First-principles data

We ran r²SCAN on W2GeSiO8 in I-4, tetragonal (remark: doubtful: the result may have an error that comes from the set-up or the analysis) and found that its mean first-shell distance at the W site is 2.052 angstrom.